DFT results

Within PBE, Si(001) (12.2 Å film, hydrogen-capped) is found to have an electron affinity of 3.87 eV.
Within PBE, a copper atom occupying a calcium lattice site in rhombohedral CaLi3MnN3 (#148) (1 in 4) is found to have a substitution energy of 3.45 eV.
Within PBEsol, Ga substituting for Ge in Cu2FeGeS4 (I-42m) (1 in 4) is found to have a lattice constant a of 5.258 Å, a lattice constant c of 10.42 Å and a change in volume per atom of 0.117 %.
AlB2-type B2Nb (#191) was studied in r2SCAN, where its density of states within about 0.4 eV of the Fermi level equals 0.323 states/eV per atom and its highest zone-centre vibration of the computed cell equals 781.5 cm⁻¹.
Within PBEsol, the (001) surface of Cu (Fm-3m) (10.9 Å film) (remark: doubtful: it includes the strain energy of another functional's geometry) is found to have a surface energy of 1.77 J/m2. As measured, Cu (Fm-3m) has a mean surface energy of 1.78 J/m².
The (101) surface of L10 FePt (P4/mmm) (4.4 Å film) was studied in PBEsol, where its work function equals 4.91 eV.
Within PBEsol, Ni substituting for Co in Ir3Co3Al2 (P-6m2) (11.1% Ni) is found to have a lattice constant a of 5.335 Å, a lattice constant c of 4.104 Å, a mean distance from the doped site to its 12 nearest neighbours of 2.615 Å and a change in volume per atom of -0.032 %.
orthorhombic FeSTe(010) (#31) (9.7 Å film) was studied in PBE (remark: doubtful), where its mean distance to the nearest neighbour equals 2.267 Å, its distance between the film's outermost nuclei equals 10.89 Å and its shortest distance between two atoms equals 2.118 Å.
trigonal C2GeSi2Sn (#156) was studied in PBE, where its volume equals 15.8 Å³/atom.
Within HSE06@PBE, trigonal Al2GaInO6(10-10) (#164) (8.2 Å film) is found to have an ionization potential of 7.22 eV.
monoclinic O5TaV(010) (#11) (5.6 Å film) was studied in r2SCAN, where its surface energy equals 0.61 J/m2.
ZrPtSi (F-43m) was studied in PBE, where its lattice constant a equals 6.130 Å.
The (010) surface of Y2Sc2AlPN4 (Imm2) (9.1 Å film) was studied in PBE (remark: doubtful: it includes the strain energy of another functional's geometry), where its surface energy equals 0.83 J/m2.
rhombohedral AgCl2Li(11-20) (#160) (6.0 Å film) was studied in PBEsol, where its ionization potential equals 6.42 eV.
Within r2SCAN, a neutral H interstitial in TaMoC2 (P-6m2) (36-atom cell) is found to have a largest shift of a host atom of 0.056 Å.
A neutral tin vacancy in rhombohedral S8Sn3Ti (#166) (24-atom cell) was studied in PBE, where its calculated widest gap near the Fermi level equals 0.684 eV and its calculated gap between filled and empty levels equals 0.684 eV.
HfZr3Si3Ge (Pm) was studied in PET-OMAD-S (machine-learned potential), where its volume equals 17.4 Å³/atom.
Within HSE06, zincblende AlP(110) (9.7 Å film) is found to have a calculated smallest direct gap of 2.005 eV. In experiments on bulk AlP (F-43m), the smallest direct gap is 3.55 eV (300 K).
Within PBE, cubic AgAu4Y (#216) is found to have a density of states within about 0.4 eV of the Fermi level of 0.479 states/eV per atom.
cubic NiSSb(001) (#198) (8.8 Å film) was studied in PBEsol, where its work function equals 4.60 eV.
Within HSE06, rhombohedral CdMg2O4Zn(11-20) (#160) (4.7 Å film) is found to have an ionization potential of 6.18 eV.
Within r2SCAN+D3(BJ), Ga3AlAsSb3 (R3m) (under -1.5% of biaxial strain in the (0001) plane (on the ordered crystal's own axes)) is found to have a calculated widest gap near the Fermi level of 0.611 eV and a calculated gap between filled and empty levels of 0.611 eV.
Within r2SCAN+D3(BJ), a 2D sheet of Janus SSeSn (4 layers) (remark: doubtful) is found to have an ionization potential of 6.65 eV.
A (110) thin film of FeRu (about 8 Å thick, with Ni for the outermost Ru) was studied in PBE+rVV10L, where its work function equals 4.69 eV.
monoclinic MoSi6W2(001) (#12) (8.9 Å film) was studied in PBE, where its work function equals 4.08 eV.
cubic AlN(110) (#216) (9.3 Å film) was studied in PET-OMAD-S (machine-learned potential), where its surface energy equals 2.36 J/m2.
cubic Ag2GaLi (#225) was studied in revPBE, where its density of states within about 0.2 eV of the Fermi level equals 0.279 states/eV per atom and its mean Fermi velocity equals 11.92 10⁵ m/s.
Within PBEsol, orthorhombic O4SiSn(010) (#65) (12.9 Å film) is found to have an ionization potential of 7.32 eV.
Within PBE+D3(BJ), trigonal BiI3 (#162) is found to have a formation energy of -0.80 eV/atom. Experimentally, BiI3 (trigonal, D0_5 type, R-3) has a formation enthalpy of -150.6 kJ/mol, or -0.3902 eV/atom (298.15 K).
A 2D sheet of monoclinic Bi4GeSnTe8 (#12) (1 layer) was studied in PBE0@PBE, where its calculated smallest direct gap equals 1.856 eV.
Within PET-OMat-S (machine-learned potential), a phosphorus atom occupying a selenium lattice site (6-fold site) in trigonal Bi2Se (#164) (1 in 12) is found to have a substitution energy of 1.41 eV.
The (11-20) surface of PbSbAsO6 (P312) (7.8 Å film) was studied in vdW-DF, where its electron affinity equals 4.78 eV.